HSE06 predicts that CrMo3Ru2 (space group R-3m) (+1.2% biaxial strain in the (11-20) plane) has a density of states within about 0.2 eV of the Fermi level of 0.532 states/eV per atom, an energy relative to the unstrained cell of 6.125 meV/atom and a mean in-plane stress, positive in tension of 5.535 GPa.